Calculated properties

## Br1 Cl3 Zn2 in Fmm2
rVV10 results
K$_{0}$: 21 GPa

## Cu5In in C2/m, -1.5% biaxial strain in the (001) plane
r²SCAN results
remark: without LO-TO splitting
highest optical phonon frequency at Γ: 235 1/cm

## chalcopyrite-type ZnSnP$_{2}$, uniaxially strained by -1.5% along [110]
HSE results
calculated minimum direct band gap: 1.640 eV
experiment: ZnSnP2 (chalcopyrite, I-42d): band gap 1.45 eV (300 K, direct, undoped)

## Ba1 Nb1 O6 Ta1 in Cm, uniaxially strained by -0.75% along [001]
r²SCAN results
remark: without LO-TO splitting
highest optical phonon frequency at Γ: 852 1/cm

## zincblende CoN
WC results
DOS near E$_{F}$ (about ±0.2 eV): 0.721 states/eV per atom
average Fermi velocity: 4.972 10⁵ m/s

## O8 Pd1 Pt1 Ru2 in Immm
HSE results
DOS near E$_{F}$ (about ±0.4 eV): 0.257 states/eV per atom

## C2 Si1 Ti1 in P$\bar{4}$m2, uniaxially strained by -1.5% along [110]
r²SCAN results
average volume per atom: 11.7 A^3/atom

## Au4 Bi3 Ge4 Sb1 in P3m1
GGA-PBEsol results
formation energy per atom: 0.03 eV atom⁻¹

## As4 Ti3 V1 Zr4 in C2/m
PET-MAD-S 1.6 (machine-learned potential) results
isotropic aggregate V$_{S}$: 2.957 km/s
elastic Debye temperature θ$_{D}$: 378.1 K

## Al5 Ru1 Ti2 in Cmmm
PET-MAD-S 1.6 (machine-learned potential) results
remark: without LO-TO splitting
highest optical phonon frequency at Γ: 366 1/cm

## Ta2Co in I4/mcm, +2% biaxial strain in the (110) plane, other dimensions held
optB88-vdW results
remark: doubtful: the average over energy may be far from the value at the Fermi level itself, and can even change the other way
DOS near E$_{F}$ (about ±0.2 eV): 0.911 states/eV per atom

## S2 Se2 W1 Zr1 in P3m1, biaxial ε$_{∥}$ = +0.8%, (0001) plane
GFN1-xTB (tight binding) results
remark: doubtful: it relaxed to a cell whose proportions differ from the given one's by over 8%
strain energy: 1.454 meV per atom
average in-plane stress (tensile positive): 1.386 GPa

## Al3 Rh2 Ta1 in P4/mmm
GGA-PBEsol results
elastic modulus C$_{33}$: 254.5 GPa
elastic modulus C$_{44}$: 127.4 GPa
Poisson's ratio ν$_{H}$ in the Hill approximation: 0.281
polycrystalline longitudinal sound velocity: 5.940 km/s
isotropic aggregate V$_{S}$: 3.280 km/s
elastic Debye temperature θ$_{D}$: 449.4 K

## InAsS4 in I-4
r²SCAN results
formation energy per atom: -0.33 eV atom⁻¹

## Ga5 In1 N6 in P3m1
GFN1-xTB (tight binding) results
average volume per atom: 13.6 A^3/atom

## Cl1 I1 La2 O2 in P4mm
r²SCAN results
average volume per atom: 23.2 A^3/atom

## As1 Be2 Cs2 P1 in P$\bar{6}$m2
PET-OMat-S (machine-learned potential) results
remark: without LO-TO splitting
highest optical phonon frequency at Γ: 525 1/cm

## B2 N1 P1 in R3m
r²SCAN results
calculated density: 3.158 g cm⁻³
mean NN distance: 1.688 Å
unit-cell parameter a: 2.915 Å
c lattice constant: 28.54 Å
average distance from the B site to the atoms in its nearest-neighbour shell: 1.773 Å

## Al1 Ba2 Ga1 In2 Zn4 in Amm2
r²SCAN+rVV10 results
formation energy per atom: -0.35 eV atom⁻¹

## Al2 Ba3 Mo1 O9 in P$\bar{3}$m1, at 2 GPa
B3LYP+SOC results
calculated E$_{g}$: 3.53 eV

## S2 Se4 Si1 Sn2 in P3m1
HSE06+D3 results
lowest optical phonon frequency at Γ (imaginary shown as negative): 10.99 1/cm

## RbCu4P3 in R-3m
HSE results
DOS near E$_{F}$ (about ±0.2 eV): 0.358 states/eV per atom

## Ga3 In1 N6 Sc2 in P$\bar{3}$m1
PET-OMAD-S+D3(BJ) (machine-learned potential) results
remark: without LO-TO splitting
highest optical phonon frequency at Γ: 671 1/cm

## Ca1 Co2 Si2 in I4/mmm, uniaxially strained by +2% along [110]
PBEsol+DMFT results
calculated E$_{g}$: 0.00 eV

## Cd1 Rh1 Ru1 Sn1 in F$\bar{4}$3m
PET-OMat-S (machine-learned potential) results
lowest optical phonon frequency at Γ (imaginary shown as negative): 145.8 1/cm

## Ag1 Na1 Rb2 Se4 Ti1 in C222
rVV10 results
effective mass of electrons: 1.28 mₑ

## Ag2 Au1 in I4/mmm, biaxial ε$_{∥}$ = +2%, (001) plane
EAM (force field) results
lowest optical phonon frequency at Γ (imaginary shown as negative): 87.34 1/cm

## Sc2InAlN4 in R3m, +1.5% biaxial strain in the (0001) plane
GGA-PBEsol results
strain energy: 6.992 meV per atom
average in-plane stress (tensile positive): 6.997 GPa

## Ba1 F6 Sn1 in Fm$\bar{3}$m, +1.6% equibiaxial strain in (001), other strain components zero
GGA-PBEsol results
low-frequency dielectric constant: 5.1

## Ba1 Cu1 In3 in I$\bar{4}$m2
GGA-PBEsol results
average volume per atom: 26.1 A^3/atom

## ScGaAlN3 in Imm2, -3% biaxial strain in the (001) plane
r²SCAN results
strain energy: 31.77 meV per atom
average in-plane stress (tensile positive): -17.82 GPa

## AgSrCO3F in P-6m2, on the lattice of KSrCO3F
rSCAN results
calculated E$_{g}$: 2.05 eV